formula, case, theory, remark, "ΔIP vs. bare film (bulk VBM reference, mean of both surfaces) [eV]"
"freestanding ZrO2 membrane with (001) faces and 6 cation layers, derived from the antipolar orthorhombic Pbca polymorph", "2 adsorbed HF per face per 53 Å² surface unit cell, indices based on a 10.1 × 5.3 × 5.1 Å unit cell", r2SCAN+rVV10, not checked against measurements; the bare film is only metastable; sensitive to the arrangement of H, 0.12
"freestanding HfO2 membrane with (100) faces and 6 cation layers, derived from the antipolar orthorhombic Pbca polymorph", "3 adsorbed H2O per face per 26 Å² surface unit cell, indices based on a 10.0 × 5.2 × 5.0 Å unit cell", HSE06 on r2SCAN+rVV10 geometries, not checked against measurements; the bare film is only metastable; some molecules are loosely bound and turn easily; sensitive to the arrangement of H, -0.02
"freestanding (100)-oriented film of GeO2 in the α-PbO2 structure (Pbcn, 6 cation layers thick)", "1 adsorbed H2O per face per 25 Å² surface unit cell, indices based on a 4.3 × 5.3 × 4.8 Å unit cell", one-shot HSE06 on r2SCAN+rVV10 orbitals and geometries, not checked against measurements; sensitive to the arrangement of H, -1.16
free-standing brookite TiO2 nanosheet with (010) faces and 6 cation layers, "2 adsorbed HF per face per 47 Å² surface unit cell, indices based on a 9.2 × 5.4 × 5.1 Å unit cell", one-shot HSE06 on r2SCAN+rVV10 orbitals and geometries, not checked against measurements; sensitive to the arrangement of H, 0.64